Computed values

Formula, Symmetry, System, Method, Remark, Result
tetragonal CsTi2BiTe, I4mm, "double counting: fixed, bands: r2scan, kelvin: 600", "r2SCAN+DMFT at 600 K with a fixed double counting, paramagnetic", -, energy gap from paramagnetic DMFT 0.0 eV; largest dynamically screened local magnetic moment along a single axis in the paramagnetic phase (DMFT) 0.76 μB; maximum root-mean-square z component of the instantaneous local moment in DMFT 1.74 μB
monoclinic Bi2GeS5, C2/m, -, r2SCAN+rVV10, -, E_f -0.32 eV atom⁻¹
monoclinic MoB2O6, Cm, -, r2SCAN, -, E_f -2.27 eV atom⁻¹
monoclinic ZnRh2O5, Cc, -, r2SCAN, the magnetic order is undecided, total magnetic moment per atom 0.22 μB/atom
tetragonal Nb3Ge5, I4/mcm, -, r2SCAN, -, V/N 17.2 Å³ per atom
orthorhombic RbBaFe3O6, C222_1, "couplings: orders-hse06, transition: Néel, kelvin: 300", UppASD on a fit to orders in HSE06, -, frequency at the top of the magnon spectrum at room temperature 34.9 THz; Néel temperature TN adopted in atomistic spin dynamics (ASD) 1236 K
monoclinic MnAl4O8, P2_1/c, -, HSE06, -, E_f -2.77 eV atom⁻¹
tetragonal Mn5GeB2, I4/mcm, -, r2SCAN, -, maximum local magnetic moment 2.65 μB; magnetisation μ0M 1.44 T; magnitude of the spin polarisation P at the Fermi energy 25 %; magnetic energy difference ΔE = E_other − EFM (lowest-energy other order) 39 meV per magnetic atom
monoclinic Ge2NbO6, P2_1/c, -, r2SCAN, -, density 6.09 g/cm3; formation energy with respect to competing phases 56 meV per atom; E_coh per atom 5.60 eV atom⁻¹
tetragonal Cu5ScO4, P4/mmm, -, r2SCAN, -, total magnetic moment per atom 0.00 μB/atom
B19 WIr, Pmma, -, the RPA on the bulk modulus (on r2SCAN's orbitals), -, RPA bulk modulus 353 GPa
orthorhombic CoNi3, Pmma, -, r2SCAN, -, E_f 0.02 eV atom⁻¹